{"formula": "Ba3Bi2Se6", "sg": "R-3m, rhombohedral", "case": "fixed Sr3Bi2Se6 cell", "xc": "r²SCAN+rVV10", "lowest ω_opt(Γ) (< 0 if imaginary) [cm-1]": 30.30}